Calculated properties

* ordered Si₁.₅Ge₀.₅C (P2₁, no. 4), substitutional arsenic impurity at the germanium site, on 1 of 4 sublattice sites: DFT (LDA) (remark: doubtful: it includes the strain energy of another functional's geometry) substitution energy 0.19 eV